Calculated properties

Crystal & Symmetry & Case & Method & Remark & Result \\
\hline
4H-silicon carbide & - & (V$_{\mathrm{Si}}$–C$_{\mathrm{Si}}$) defect complex, in its lowest form at each charge & DD-r²SCAN & the spin is unsure; not checked against measurements & lowest principal value of the elastic dipole (positive if it expands the crystal) (charge -2, Fermi level at the valence band top) -13.8 eV; middle principal value of the elastic dipole (positive if it expands the crystal) (charge -2, Fermi level at the valence band top) -13.2 eV; highest principal value of the elastic dipole (positive if it expands the crystal) (charge -2, Fermi level at the valence band top) 1.2 eV \\
the reaction IrCp(CO)2* → Ir(cyclo[CCHCHCHCH])(CO)2* + H* on Ir(111) precovered with 1.2 (Cp) per nm² & - & 1.61 nm² cell & rev-vdW-DF2 & this method missed its lab check on clean surfaces' barriers; an adsorbate's ring lies on the surface, and has nearly left its metal & activation barrier from the adsorbed reactant 0.74 eV \\
Ta$_{5}$N$_{6}$ & No. 193 & H hopping between interstitial positions, no tunneling, in the fastest direction, along [001] & RPBE + harmonic transition-state theory on rescaled r²SCAN geometries and vibrations & not checked against measurements; the real crystal is probably full of vacancies, unlike this ideal one; most of the impurity would be trapped at vacancies, so a measured diffusivity would be lower & log10 of the diffusivity in m²/s (100 °C) -24.5; log10 of the diffusivity in m²/s (400 °C) -16.2; log10 of the diffusivity in m²/s (800 °C) -12.2; activation energy of diffusion (Arrhenius slope at 400 °C) 1.40 eV; log10 of the diffusion prefactor D0 in m²/s (400 °C) -5.7 \\
SiH$_{2}$I$_{2}$ on Si-terminated tetragonal WSi$_{2}$(112) with 5.6 preadsorbed I atoms per nm² & - & 1.24 nm² cell & optB88-vdW//rev-vdW-DF2 & the same calculation in rev-vdW-DF2 missed its lab check on clean surfaces; the surface itself rearranges; the layer has a lower arrangement that the search missed; may include a further rebuilding of the surface & adsorption energy (negative if bound) -0.64 eV; change in adsorption energy from the clean surface (positive if weaker) 0.06 eV \\
aqueous OH⁻ etching of the Si–Si bond in SiH$_{2}$(NH$_{2}$)-SiH$_{3}$, a cluster model of Si-rich nitride & - & 3 further explicit waters, etchant at 1 mol/L, associative path & ωB97M-V/SMD//B3LYP-D4 & this method missed its lab check & Gibbs energy barrier at 25 °C (largest rise from the reactants or any minimum reached first) 37.8 kJ/mol; log10 of the Eyring rate per bond in s⁻¹ (25 °C, 1 mol/L of etchant) 6.2; log10 of the second-order Eyring rate constant per bond in L mol⁻¹ s⁻¹ (25 °C, dilute limit) 6.2 \\
zincblende Si$_{0.5}$Ge$_{0.5}$ & - & (V$_{\mathrm{Si}}$–Sn$_{\mathrm{Ge}}$) defect complex, an ordered alloy, in its lowest form at each charge & DD-r²SCAN & the spin is unsure; not checked against measurements & transition level above valence band (0/-1) 0.46 eV; pressure coefficient of the transition level's height above the valence band (0/-1) -10 meV/GPa; pressure coefficient of the transition level's depth below the conduction band (0/-1) -7 meV/GPa \\
HfZrO4 & Pc & Mg on Hf's site next to W on Hf's site, polar orthorhombic phase, Hf and Zr in alternate (001) planes, charge -1, spin 1/2, about C1 symmetry, nucleus: Mg with 6 O at 2.07 to 2.26 Å, part of the defect, 3.64 Å from the atom with the most spin & PBEsol on HSE06 geometries & the isotropic part lacks core polarization & isotropic ²⁵Mg hyperfine coupling a 0.01 MHz; axial ²⁵Mg hyperfine coupling b (A∥ = a + 2b) -0.09 MHz \\
fluorinated monoclinic HfO2(-111), with 18.3 F per nm² & - & O atom (bonded to C, and to Hf of the surface) of intact adsorbed CoCp(CO)2, coverage 0.76 per nm² & r²SCAN+rVV10 & the surface is metastable, as it has a lower form; a bond of the surface opens & bond length O-C 1.18 Å; bond length O-Hf (to the surface) 2.32 Å; height above the adsorbate-free surface's top heavy atom 0.1 Å \\